Calculated properties

| formula | symmetry | case | theory | result |
|---|---|---|---|---|
| ZnCdCu4O8 | I-4, No. 82 | temperature: 900, bands: hse06, carriers: electrons, doping: 19 | AMSET without the carriers' screening of phonons (r2SCAN's bands fitted to HSE06's, with spin-orbit coupling) | n-type carrier mobility at 900 K computed with AMSET 3 cm² V⁻¹ s⁻¹; μe (AMSET, 900 K, second-best axis) 3 cm² V⁻¹ s⁻¹; relative contribution of polar optical phonons to electron scattering in the pure crystal at 900 K 98 %; 1/τ_POP (electrons, pure crystal, 900 K) 321.7 per ps; AMSET carrier mobility at an n-type doping level of 10¹⁹ cm⁻³ and T = 900 K 3 cm² V⁻¹ s⁻¹; σ (AMSET, ne = 10¹⁹ cm⁻³, T = 900 K) 4 S/cm |
| AlAuTe2 | Ibam, No. 72 | temperature: 900, bands: hse06, carriers: electrons, doping: 19 | AMSET without the carriers' screening of phonons (r2SCAN's bands fitted to HSE06's, with spin-orbit coupling) | n-type carrier mobility at 900 K computed with AMSET 137 cm² V⁻¹ s⁻¹; μe (AMSET, 900 K, second-best axis) 150 cm² V⁻¹ s⁻¹; relative contribution of polar optical phonons to electron scattering in the pure crystal at 900 K 97 %; 1/τ_POP (electrons, pure crystal, 900 K) 44.5 per ps; AMSET carrier mobility at an n-type doping level of 10¹⁹ cm⁻³ and T = 900 K 98 cm² V⁻¹ s⁻¹; σ (AMSET, ne = 10¹⁹ cm⁻³, T = 900 K) 157 S/cm |
| Cu3TaPo4 | P-43m, No. 215 | temperature: 900, carriers: electrons, doping: 19 | AMSET, without screening, in r2SCAN with spin-orbit coupling | n-type carrier mobility at 900 K computed with AMSET 15 cm² V⁻¹ s⁻¹; n-type Seebeck coefficient S (10¹⁹ cm⁻³, 900 K, AMSET) -549 μV/K; (S²σ)_max (n-type, T = 900 K, AMSET) 30.4 μW/(cm K²) |
| CdBa2AsP | Cmc21, No. 36 | - | AMSET without the carriers' screening of phonons (r2SCAN's bands fitted to HSE06's, with spin-orbit coupling) | n-type carrier mobility at 900 K computed with AMSET 28 cm² V⁻¹ s⁻¹; (S²σ)_max (n-type, T = 900 K, AMSET) 5.2 μW/(cm K²); n-type Seebeck coefficient S (10¹⁹ cm⁻³, 900 K, AMSET) -275 μV/K; maximum n-type thermoelectric figure of merit at 900 K for an assumed κL 0.31; μe (AMSET, 900 K, second-best axis) 28 cm² V⁻¹ s⁻¹; 1/τ_POP (electrons, pure crystal, 900 K) 182.5 per ps |
| Sn5AuAg2P6 | Cm, No. 8 | - | AMSET without the carriers' screening of phonons (r2SCAN's bands fitted to HSE06's, with spin-orbit coupling) | n-type carrier mobility at 900 K computed with AMSET 96 cm² V⁻¹ s⁻¹; (S²σ)_max (n-type, T = 900 K, AMSET) 38.1 μW/(cm K²); n-type Seebeck coefficient S (10¹⁹ cm⁻³, 900 K, AMSET) -387 μV/K; maximum n-type thermoelectric figure of merit at 900 K for an assumed κL 2.00; μe (AMSET, 900 K, second-best axis) 90 cm² V⁻¹ s⁻¹; 1/τ_POP (electrons, pure crystal, 900 K) 47.3 per ps |
| MgPo | R-3m, No. 166 | temperature: 900, bands: hse06, carriers: electrons, doping: 19 | AMSET without the carriers' screening of phonons (r2SCAN's bands fitted to HSE06's, with spin-orbit coupling) | n-type carrier mobility at 900 K computed with AMSET 52 cm² V⁻¹ s⁻¹; μe (AMSET, 900 K, second-best axis) 55 cm² V⁻¹ s⁻¹; relative contribution of polar optical phonons to electron scattering in the pure crystal at 900 K 95 %; 1/τ_POP (electrons, pure crystal, 900 K) 145.0 per ps; AMSET carrier mobility at an n-type doping level of 10¹⁹ cm⁻³ and T = 900 K 46 cm² V⁻¹ s⁻¹; σ (AMSET, ne = 10¹⁹ cm⁻³, T = 900 K) 88 S/cm |
| AgCuB2Se4 | P2221 | - | AMSET without the carriers' screening of phonons (r2SCAN's bands fitted to HSE06's, with spin-orbit coupling) | n-type carrier mobility at 900 K computed with AMSET 31 cm² V⁻¹ s⁻¹; (S²σ)_max (n-type, T = 900 K, AMSET) 7.8 μW/(cm K²); n-type Seebeck coefficient S (10¹⁹ cm⁻³, 900 K, AMSET) -352 μV/K; maximum n-type thermoelectric figure of merit at 900 K for an assumed κL 0.57; μe (AMSET, 900 K, second-best axis) 32 cm² V⁻¹ s⁻¹; 1/τ_POP (electrons, pure crystal, 900 K) 83.2 per ps |
| Au3NbTe4 | P-43m | temperature: 900, carriers: electrons, doping: 19 | AMSET, without screening, in r2SCAN with spin-orbit coupling | n-type carrier mobility at 900 K computed with AMSET 6 cm² V⁻¹ s⁻¹; n-type Seebeck coefficient S (10¹⁹ cm⁻³, 900 K, AMSET) -605 μV/K; (S²σ)_max (n-type, T = 900 K, AMSET) 22.2 μW/(cm K²) |
| HfCuTlS3 | Cmcm, No. 63 | temperature: 900, bands: hse06, carriers: electrons, doping: 19 | AMSET without the carriers' screening of phonons (r2SCAN's bands fitted to HSE06's, with spin-orbit coupling) | n-type carrier mobility at 900 K computed with AMSET 3 cm² V⁻¹ s⁻¹; μe (AMSET, 900 K, second-best axis) 1 cm² V⁻¹ s⁻¹; relative contribution of polar optical phonons to electron scattering in the pure crystal at 900 K 97 %; 1/τ_POP (electrons, pure crystal, 900 K) 638.5 per ps; AMSET carrier mobility at an n-type doping level of 10¹⁹ cm⁻³ and T = 900 K 3 cm² V⁻¹ s⁻¹; σ (AMSET, ne = 10¹⁹ cm⁻³, T = 900 K) 5 S/cm |
| TaAg3Te4 | P-43m, No. 215 | temperature: 900, bands: hse06, carriers: electrons, doping: 19 | AMSET without the carriers' screening of phonons (r2SCAN's bands fitted to HSE06's, with spin-orbit coupling) | n-type carrier mobility at 900 K computed with AMSET 6 cm² V⁻¹ s⁻¹; μe (AMSET, 900 K, second-best axis) 6 cm² V⁻¹ s⁻¹; relative contribution of polar optical phonons to electron scattering in the pure crystal at 900 K 74 %; 1/τ_POP (electrons, pure crystal, 900 K) 103.5 per ps; AMSET carrier mobility at an n-type doping level of 10¹⁹ cm⁻³ and T = 900 K 5 cm² V⁻¹ s⁻¹; σ (AMSET, ne = 10¹⁹ cm⁻³, T = 900 K) 8 S/cm |
| LiMoO2 | P-1 | - | AMSET without the carriers' screening of phonons (r2SCAN's bands fitted to HSE06's, with spin-orbit coupling) | n-type carrier mobility at 900 K computed with AMSET 3 cm² V⁻¹ s⁻¹; (S²σ)_max (n-type, T = 900 K, AMSET) 12.9 μW/(cm K²); n-type Seebeck coefficient S (10¹⁹ cm⁻³, 900 K, AMSET) -587 μV/K; maximum n-type thermoelectric figure of merit at 900 K for an assumed κL 0.86; 1/τ_POP (electrons, pure crystal, 900 K) 427.6 per ps; relative contribution of polar optical phonons to electron scattering in the pure crystal at 900 K 94 % |
| AcAs | Fm-3m | temperature: 900, bands: hse06, carriers: electrons, doping: 19 | AMSET without the carriers' screening of phonons (r2SCAN's bands fitted to HSE06's, with spin-orbit coupling) | n-type carrier mobility at 900 K computed with AMSET 44 cm² V⁻¹ s⁻¹; μe (AMSET, 900 K, second-best axis) 44 cm² V⁻¹ s⁻¹; relative contribution of polar optical phonons to electron scattering in the pure crystal at 900 K 96 %; 1/τ_POP (electrons, pure crystal, 900 K) 168.6 per ps; AMSET carrier mobility at an n-type doping level of 10¹⁹ cm⁻³ and T = 900 K 44 cm² V⁻¹ s⁻¹; σ (AMSET, ne = 10¹⁹ cm⁻³, T = 900 K) 141 S/cm |
| Na2InAlSn4 | Cc | temperature: 900, bands: hse06, carriers: electrons, doping: 19 | AMSET without the carriers' screening of phonons (r2SCAN's bands fitted to HSE06's, with spin-orbit coupling) | n-type carrier mobility at 900 K computed with AMSET 60 cm² V⁻¹ s⁻¹; μe (AMSET, 900 K, second-best axis) 59 cm² V⁻¹ s⁻¹; relative contribution of polar optical phonons to electron scattering in the pure crystal at 900 K 92 %; 1/τ_POP (electrons, pure crystal, 900 K) 61.0 per ps; AMSET carrier mobility at an n-type doping level of 10¹⁹ cm⁻³ and T = 900 K 54 cm² V⁻¹ s⁻¹; σ (AMSET, ne = 10¹⁹ cm⁻³, T = 900 K) 91 S/cm |
| Sc3LaTe6 | C2/m, No. 12 | temperature: 900, bands: hse06, carriers: electrons, doping: 19 | AMSET without the carriers' screening of phonons (r2SCAN's bands fitted to HSE06's, with spin-orbit coupling) | n-type carrier mobility at 900 K computed with AMSET 13 cm² V⁻¹ s⁻¹; μe (AMSET, 900 K, second-best axis) 15 cm² V⁻¹ s⁻¹; relative contribution of polar optical phonons to electron scattering in the pure crystal at 900 K 97 %; 1/τ_POP (electrons, pure crystal, 900 K) 261.6 per ps; AMSET carrier mobility at an n-type doping level of 10¹⁹ cm⁻³ and T = 900 K 13 cm² V⁻¹ s⁻¹; σ (AMSET, ne = 10¹⁹ cm⁻³, T = 900 K) 20 S/cm |
| BaCu2O4 | I41/a | temperature: 900, bands: hse06, carriers: electrons, doping: 19 | AMSET without the carriers' screening of phonons (r2SCAN's bands fitted to HSE06's, with spin-orbit coupling) | n-type carrier mobility at 900 K computed with AMSET 0.0 cm² V⁻¹ s⁻¹; μe (AMSET, 900 K, second-best axis) 0.0 cm² V⁻¹ s⁻¹; relative contribution of polar optical phonons to electron scattering in the pure crystal at 900 K 93 %; 1/τ_POP (electrons, pure crystal, 900 K) 387.4 per ps; AMSET carrier mobility at an n-type doping level of 10¹⁹ cm⁻³ and T = 900 K 0.0 cm² V⁻¹ s⁻¹; σ (AMSET, ne = 10¹⁹ cm⁻³, T = 900 K) 1 S/cm |
| SnBeAsP | Cc, No. 9 | - | AMSET without the carriers' screening of phonons (r2SCAN's bands fitted to HSE06's, with spin-orbit coupling) | n-type carrier mobility at 900 K computed with AMSET 71 cm² V⁻¹ s⁻¹; (S²σ)_max (n-type, T = 900 K, AMSET) 59.4 μW/(cm K²); n-type Seebeck coefficient S (10¹⁹ cm⁻³, 900 K, AMSET) -421 μV/K; maximum n-type thermoelectric figure of merit at 900 K for an assumed κL 1.62; μe (AMSET, 900 K, second-best axis) 100 cm² V⁻¹ s⁻¹; 1/τ_POP (electrons, pure crystal, 900 K) 50.1 per ps |